A (110) slab of MnCoPtGa (with a thickness of about 8 Å) was studied in r2SCAN meta-GGA, where its electronic density of states near the Fermi level (within about 0.2 eV) equals 0.364 states/eV per atom, its electron spin polarization in an energy window around EF equals 5.67 % and its largest on-site spin moment equals 4.057 Bohr magnetons.